Computed values

Formula & Symmetry & System & Theory & Remark & Bulk modulus [GPa] \\
\hline
MoTi$_{4}$C$_{2}$N$_{3}$ & R3m & - & PET-OMat-S (machine-learned potential) & - & 265 \\
Zn$_{2}$Hg$_{3}$S$_{2}$Te$_{3}$ & Imm2 & - & DFT (PBEsol) & - & 52 \\
Cu$_{2}$Mg$_{3}$Ca$_{2}$ & C2/m & - & PET-OMat-S (machine-learned potential) & - & 38 \\
Li2ZnBr2I2 & P1 & - & hybrid DFT (HSE06) & - & 12 \\
RbCaCO3F & P-6m2 & - & SevenNet-0 (machine-learned potential) & - & 49 \\
InPd$_{2}$Zn & Fm-3m & - & DFT (PBEsol) & - & 152 \\
PbSn$_{3}$Rh$_{2}$ & Fmm2 & - & DFT (PBEsol) & - & 118 \\
Tl$_{2}$PBi & I-42d & - & PET-OMAD-S (machine-learned potential) & - & 38 \\
CoRuNi16 & C2/m & - & MACE-MPA-0 (machine-learned potential) & - & 216 \\
AlRu$_{2}$Ti$_{3}$ & P4/mmm & - & DFT (PBEsol) & - & 179 \\
TiCuNi3Al & Amm2 & - & MACE-MPA-0 (machine-learned potential) & - & 159 \\
AgPtK$_{5}$O$_{2}$ & P4/mmm & - & GAM & - & 20 \\
Al$_{5}$Ag$_{2}$Ti & I4/mmm & keeping the TiCo$_{2}$Al$_{5}$ lattice & DFT (r2SCAN) & - & 219 \\
CoIr$_{2}$Zr & P4/mmm & - & HISS+SOC & - & 223 \\
Li$_{6}$W & Fm-3m & - & DFT (PBEsol) & doubtful: a missing or small moment may come from starting with too little spin, or none & 25 \\
Al$_{2}$InP$_{3}$ & Imm2 & - & SevenNet-0+D3(BJ) (machine-learned potential) & - & 86 \\
Cu2ScInO4 & R-3m & - & DFT (r2SCAN) & - & 145 \\
GaPd$_{5}$ & Pmmn & - & PET-OMAD-S (machine-learned potential) & - & 178 \\
Ni$_{2}$Co$_{4}$Fe$_{2}$Mn & P3m1 & - & DFT (PBEsol) & doubtful & 211 \\
InAg$_{2}$SeS$_{2}$ & Cc & - & PET-OMAD-S (machine-learned potential) & - & 60 \\
GaAuS$_{2}$ & P4$_{2}$/m & - & DFT (r2SCAN) & - & 9 \\
Al$_{3}$In$_{2}$As$_{4}$Sb & Imm2 & keeping the Ga$_{2}$Al$_{3}$As$_{4}$Sb lattice & PET-OMat-S (machine-learned potential) & - & 80 \\
Cu2MnSiSSe3 & Cm & on the lattice of Cu2CdSiSSe3 & DFT (PBEsol) & - & 60 \\
MoNb$_{2}$TiO$_{6}$ & R3 & - & MACE-MPA-0 (machine-learned potential) & doubtful: it relaxed to a cell whose proportions differ from the given one's by over 8% & 194 \\